First-principles data

Q: What does PET-MAD-S 1.6 (machine-learned potential) give for Zn₃Mg₃S₂Se₄ [#8]?
A: The bulk modulus B0 is 57 GPa.

Task: estimate the WC result for BaPdGeSi2 [I4mm].
Answer: density of states within about 0.2 eV of the Fermi energy 0.343 states/eV per atom